[rSCAN] VAlC2 (space group P3m1): electronic DOS in a window of about ±0.2 eV centered on the Fermi energy = 0.227 states/eV per atom
[r²SCAN] Sr2TaSnO6 (space group P4/mmm): electronic DOS in a window of about ±0.2 eV centered on the Fermi energy = 0.117 states/eV per atom
[SCAN] Mo3Nb (space group Cmmm), -1% [010] uniaxial strain: electronic DOS in a window of about ±0.2 eV centered on the Fermi energy = 0.475 states/eV per atom, average Fermi velocity = 7.443 10⁵ m/s
[GGA-PBEsol] SnZrS4 (space group P-4m2), at 1 GPa (remark: doubtful): electronic DOS in a window of about ±0.2 eV centered on the Fermi energy = 0.110 states/eV per atom
[GGA-PBEsol] Co2PBi (space group P-6m2), in the Co2PSb lattice: electronic DOS in a window of about ±0.2 eV centered on the Fermi energy = 0.682 states/eV per atom, average Fermi velocity = 4.355 10⁵ m/s
[GGA-PBEsol] layered perovskite MoSr2O4 (space group I4/mmm): electronic DOS in a window of about ±0.2 eV centered on the Fermi energy = 0.353 states/eV per atom
[GGA-PBEsol] Cu4Ni (space group R-3m), -1.2% [0001] uniaxial strain: electronic DOS in a window of about ±0.2 eV centered on the Fermi energy = 0.473 states/eV per atom, E(ε) − E(0) = 1.789 meV/atom
[GGA-PBE] AlNiLi2O4 (space group C2/m), +3% biaxial strain parallel to (001): electronic DOS in a window of about ±0.2 eV centered on the Fermi energy = 0.177 states/eV per atom, spin polarisation of the electronic states near the Fermi level = 99.98 %, maximum atom-resolved spin moment = 0.757 μ_B
[r²SCAN] W2GeSi3 (space group Cm), +1% [001] uniaxial strain: electronic DOS in a window of about ±0.2 eV centered on the Fermi energy = 0.086 states/eV per atom, E(ε) − E(0) = 1.603 meV/atom, applied uniaxial stress (σ > 0 for tension) = 3.739 GPa
[LDA] GeSiCSn (space group Cm), -3% biaxial strain parallel to (001): electronic DOS in a window of about ±0.2 eV centered on the Fermi energy = 0.075 states/eV per atom, E(ε) − E(0) = 19.59 meV/atom, average in-plane stress (tensile positive) = -5.882 GPa
[r²SCAN] L12-ordered CuAu3, +2% axial strain along [001] at fixed cross-section (remark: doubtful): electronic DOS in a window of about ±0.2 eV centered on the Fermi energy = 0.321 states/eV per atom
[GGA-PBEsol] BeFe2V (space group Fm-3m): electronic DOS in a window of about ±0.2 eV centered on the Fermi energy = 0.835 states/eV per atom, average Fermi velocity = 2.388 10⁵ m/s, spin polarisation of the electronic states near the Fermi level = -62.84 %, maximum atom-resolved spin moment = 0.525 μ_B, directionally averaged bare plasma frequency = 3.988 eV, direction-averaged ρλ = 8.888 10⁻¹⁶ Ω m²
[GGA-PBEsol] MoNiP (space group P-62m), on the lattice of MnNiP: electronic DOS in a window of about ±0.2 eV centered on the Fermi energy = 0.651 states/eV per atom
[PBE+D3(BJ)] Fe4S3Te (space group P4mm), +3% biaxial strain parallel to (001), zero out-of-plane strain (remark: doubtful): electronic DOS in a window of about ±0.2 eV centered on the Fermi energy = 0.623 states/eV per atom, E(ε) − E(0) = 19.44 meV/atom, average in-plane stress (tensile positive) = 6.110 GPa
[revPBE] HfTaMo2 (space group P4/mmm): electronic DOS in a window of about ±0.2 eV centered on the Fermi energy = 1.262 states/eV per atom, average Fermi velocity = 4.483 10⁵ m/s
[GGA-PBE] NiAs-type MoN (space group P63/mmc), +2.25% biaxial strain in the (0001) plane: electronic DOS in a window of about ±0.2 eV centered on the Fermi energy = 0.499 states/eV per atom, average Fermi velocity = 6.546 10⁵ m/s, E(ε) − E(0) = 19.62 meV/atom, average in-plane stress (tensile positive) = 13.14 GPa
[GGA-PBEsol] In6ZrBa (space group P4/mmm), -1% [001] uniaxial strain: electronic DOS in a window of about ±0.2 eV centered on the Fermi energy = 0.496 states/eV per atom, E(ε) − E(0) = 0.798 meV/atom, applied uniaxial stress (σ > 0 for tension) = -0.686 GPa
[r²SCAN] Ni4ZrSrP4 (space group C2/m): electronic DOS in a window of about ±0.2 eV centered on the Fermi energy = 0.309 states/eV per atom
[revPBE] ReTiS4 (space group P-6m2): electronic DOS in a window of about ±0.2 eV centered on the Fermi energy = 0.696 states/eV per atom
[LDA (VWN)] ZnTi3 (space group Pmm2), +0.75% biaxial strain parallel to (001): electronic DOS in a window of about ±0.2 eV centered on the Fermi energy = 1.062 states/eV per atom, average Fermi velocity = 1.502 10⁵ m/s
[LAK] Pt2Si3 (space group P63/mmc), +1.6% biaxial strain parallel to (0001), zero out-of-plane strain: electronic DOS in a window of about ±0.2 eV centered on the Fermi energy = 0.266 states/eV per atom
[LDA] Cu2Si (space group P63/mmc), at 6 GPa: electronic DOS in a window of about ±0.2 eV centered on the Fermi energy = 0.271 states/eV per atom
[LDA] MoReSe4 (space group P-6m2): electronic DOS in a window of about ±0.2 eV centered on the Fermi energy = 0.560 states/eV per atom
[GGA-PBE] FeMnBi2O6 (space group P4/mmm), at 16 GPa: electronic DOS in a window of about ±0.2 eV centered on the Fermi energy = 0.353 states/eV per atom, spin polarisation of the electronic states near the Fermi level = -42.51 %, maximum atom-resolved spin moment = 2.935 μ_B